[TASK] O-vacancy defect near the interface of an amorphous ZrO2 film on amorphous Al2O3, 3-coordinated site (all Zr) in amorphous ZrO2, 5.4 Å away from interface 1 (remark: one site in one model; the glass itself may hold the carrier; a lower structure may be missing; the same calculation in HSE06 missed its lab check): transition level above valence band of amorphous ZrO2 (+2/0) = 3.68 eV